{"formula": "(213) twinning boundary in the MnP-type phase of NiSi", "xc": "r2SCAN", "minimum Ni–Ni separation [Å]": 2.53, "shortest Ni–Si interatomic distance [Å]": 2.24, "minimum Si–Si separation [Å]": 2.49}